Simulation summary

Nd2Zn6Ge3 (P-62m), (11-21) surface, ending in half a plane of Zn over 4 Zn by r2SCAN → work function φ 4.01 eV
SrAuSi3 (I4mm, #107), (001) surface plane, half a layer of Sr termination above Au by r2SCAN → work function φ 1.97 eV
TaW7 (P4/mmm), (100) surface, ending in 4 W over TaW3 by r2SCAN → work function φ 4.82 eV
LiBa2OsO6 (Fm-3m, #225), (100) surface plane, LiOsO4 termination above O by r2SCAN → work function φ 5.84 eV
Mo3Si4 (I4/mmm, #139), (110) surface plane, Mo3Si4 termination above Mo3Si4 by r2SCAN → work function φ 4.33 eV
Ca6Ag16N (Im-3m, #229), (110) surface plane, half a layer of Ca termination above Ag by r2SCAN → work function φ 3.32 eV
ZrPd5 (Cmmm), (010) surface, ending in 2 Pd over ZrPd by r2SCAN → work function φ 4.63 eV
rhombohedral Ni3Se2, (11-20) surface plane, half a layer of Ni termination above 2 Se by r2SCAN → work function φ 4.37 eV
cubic perovskite BaVO3, (100) surface plane, half a layer of VO2 termination above BaO by r2SCAN → work function φ 3.97 eV
T-Mg3Mn2Al18, (100) surface plane, Mg (out of MgAl4) termination above 4 Al by r2SCAN → work function φ 4.01 eV
YScCu2As4 (P4mm, #99), (001) surface plane, Sc termination above As by r2SCAN → work function φ 2.64 eV
TiCrAs (P-62m, #189), (10-10) surface plane, Ti termination above As by r2SCAN → work function φ 3.82 eV
La2Rh3IrGe4 (P-4m2, #115), (001) surface plane, half a layer of La termination above Ge by r2SCAN → work function φ 2.18 eV
Ti2ZnB2 (Cmmm), (010) surface, ending in Zn over Ti by r2SCAN → work function φ 4.44 eV
AlCr5Se8 (F-43m), (100) surface, ending in half a plane of Cr over 2 Se by r2SCAN → work function φ 4.63 eV
Heusler Pd2TiSn, (100) surface plane, 2 Pd termination above TiSn by r2SCAN → work function φ 4.54 eV
InCr2Se4 (Fd-3m), (100) surface, ending in 2 Se over 2 Cr by r2SCAN → work function φ 5.01 eV
HfPtAl (P-62c, #190), (0001) surface plane, Pt termination above 3 Al by r2SCAN → work function φ 4.35 eV
A15 Ta3Sn, (110) surface plane, Sn termination above Ta by r2SCAN → work function φ 4.64 eV
FeGa4Al (I4/mcm, #140), (101) surface plane, half a layer of Ga2Al termination above Ga by r2SCAN → work function φ 4.37 eV
Sr2Ir4AlSi3 (P-4m2, #115), (001) surface plane, Sr termination above Ir by r2SCAN → work function φ 2.11 eV
W3NiB3 (Cmcm, #63), (001) surface plane, WB termination above WB and WB by r2SCAN → work function φ 4.47 eV
Mn3PtN antiperovskite, (111) surface plane, N termination above Mn3Pt by r2SCAN → work function φ 5.19 eV
Co3B (Pnma, #62), (110) surface plane, CoB termination above 4 Co by r2SCAN → work function φ 4.96 eV